Task: estimate the PET-MAD-S 1.6 (machine-learned potential) result for CuSn4(110) surface (Ccce) (8.5 Å thick film) (remark: doubtful).
Answer: surface energy per unit area 0.51 J/m2

Q: What does DFT-PBEsol give for the (11-20) surface of GdY2N3 (P-3m1) (5.2 Å film)?
A: The surface energy per unit area is 2.57 J/m2.

Task: estimate the DFT-PBE result for Ru2Ir(100) surface (Immm) (8.1 Å thick film).
Answer: surface energy per unit area 2.96 J/m2

Task: estimate the DFT-r2SCAN result for the (100) surface of Cd2SSe (Pmn21) (6.3 Å film).
Answer: surface energy per unit area 0.43 J/m2

Task: estimate the DFT-r2SCAN result for the (11-20) surface of MoP (P-6m2) (11.2 Å film).
Answer: surface energy per unit area 2.58 J/m2

Q: What does RPBE give for Ti2CSi(010) surface (Pmc2_1) (4.7 Å thick film) (remark: doubtful: it includes the strain energy of another functional's geometry)?
A: The surface energy per unit area is 1.81 J/m2.

Task: estimate the DFT-r2SCAN result for CaPd2As2(100) surface (I4/mmm) (6.4 Å thick film).
Answer: surface energy per unit area 0.90 J/m2

Q: What does RPBE give for the (001) surface of rock-salt HfC (Fm-3m) (14.0 Å film) (remark: doubtful: it includes the strain energy of another functional's geometry)?
A: The surface energy per unit area is 1.63 J/m2.
When HfC (phase not stated) is measured, the mean surface energy is 1.825 J/m² (1773 K, multiphase equilibrium).

Task: estimate the DFT-PBEsol result for the (0001) surface of Mg (R-3m) (5.2 Å film).
Answer: surface energy per unit area 0.67 J/m2
Measurements on Mg (P63/mmc) find a mean surface energy of 0.79 J/m².

Task: estimate the SevenNet-l3i5 (machine-learned potential) result for the (110) surface of ZnTe (F-43m) (8.7 Å film).
Answer: surface energy per unit area 0.22 J/m2
When it is measured, the surface energy is 0.56 J/m² ((110) face, fracture energy, fracture experiments).

Task: estimate the PET-OMat-S (machine-learned potential) result for orthorhombic nickel monosilicide(100) surface (Pnma) (10.4 Å thick film).
Answer: surface energy per unit area 1.97 J/m2

Task: estimate the DFT-PBEsol result for Hf6C5(110) surface (C2/m) (4.7 Å thick film).
Answer: surface energy per unit area 3.03 J/m2

Task: estimate the DFT-r2SCAN result for KSrCO3F(11-20) surface (P-6m2) (5.2 Å thick film).
Answer: surface energy per unit area 0.51 J/m2

Task: estimate the DFT-PBEsol result for the (11-20) surface of 15R-ZnS (R3m) (7.7 Å film) (remark: doubtful: it includes the strain energy of another functional's geometry).
Answer: surface energy per unit area 0.48 J/m2

Q: What does DFT-r2SCAN give for the (010) surface plane of InBr (indium(I) bromide) (Cmcm) (12.1 Å thick film) (remark: doubtful: it includes the strain energy of another functional's geometry)?
A: The surface energy per unit area is 0.09 J/m2.

Task: estimate the DFT (LDA) result for VCrAs2(010) surface (Pmc2_1) (18.5 Å thick film).
Answer: surface energy per unit area 2.63 J/m2

Q: What does MACE-MPA-0+D3(BJ) (machine-learned potential) give for the (010) surface of BiSbO4 (Cmmm) (3.7 Å film)?
A: The surface energy per unit area is 0.90 J/m2.

Task: estimate the MACE-MPA-0 (machine-learned potential) result for CoNiSi2(100) surface (P2_1) (8.9 Å thick film).
Answer: surface energy per unit area 1.99 J/m2

Task: estimate the DFT-PBEsol result for rock-salt zinc oxide(001) surface (Fm-3m) (10.7 Å thick film).
Answer: surface energy per unit area 0.75 J/m2

Task: estimate the DFT-PBEsol result for monoclinic hafnium oxide(001) surface (P2_1/c) (13.2 Å thick film) (remark: doubtful: it includes the strain energy of another functional's geometry).
Answer: surface energy per unit area 1.73 J/m2

Task: estimate the r2SCAN+SOC result for ZrSiC2(11-20) surface (P3m1) (8.3 Å thick film) (remark: doubtful: it includes the strain energy of another functional's geometry).
Answer: surface energy per unit area 1.37 J/m2

Task: estimate the DFT (LDA) result for Be3ZnO4(010) surface (Amm2) (10.2 Å thick film) (remark: doubtful: it includes the strain energy of another functional's geometry).
Answer: surface energy per unit area 3.89 J/m2

Q: What does EAM (force field) give for TaNiAl2(100) surface (I-4m2) (3.8 Å thick film)?
A: The surface energy per unit area is 1.28 J/m2.

Q: What does DFT-PBE give for TiGeSi(110) surface (F222) (8.5 Å thick film)?
A: The surface energy per unit area is 1.83 J/m2.